{"compound": "La₆PtSe₃S₂", "space_group": "P-1", "system": "neutral platinum-on-lanthanum antisite (next to 2 Pt, 1 S and 3 Se), supercell of 36 atoms", "method": "hybrid DFT (HSE06)", "density of states within about 0.4 eV of the Fermi level [states/eV per atom]": 0.414}
{"compound": "TaTe₃", "space_group": "P2₁/m", "system": "neutral native tantalum interstitial, 32-atom supercell, Ta-rich conditions", "method": "N12", "remark": "doubtful: it includes the strain energy of another functional's geometry", "formation energy [eV]": 1.3}
{"compound": "Nb₅Pt₄Cu", "space_group": "P4/mmm", "system": "neutral missing niobium atom (site 3 of 3), supercell of 40 atoms", "method": "r2SCAN+SOC", "remark": "doubtful", "density of states within about 0.4 eV of the Fermi level [states/eV per atom]": 0.708}
{"compound": "Cd₄SeSTe₂", "space_group": "I-4", "method": "N12-SX", "mean electron effective mass [m_e]": 0.11}